{"compound": "Na2MgCl4", "space_group": "Cmmm", "method": "HSE", "calculated band gap [eV]": 6.7}
{"compound": "1T-tin disulfide", "method": "HSE06+D3(BJ)", "calculated band gap [eV]": 2.4, "measured": "band gap = 2.1 eV (n-type)"}